Simulation summary

| Crystal | Symmetry | Functional | Remark | Excess enthalpy over a mechanical mixture of C2 ScInSi2O7 and C2 ScInGe2O7 [meV per atom] |
|---|---|---|---|---|
| ScInSiGeO7 | P1 | MACE-MPA-0 (machine-learned potential) | doubtful: the cell and its end members may not have kept one structure | 4.543 |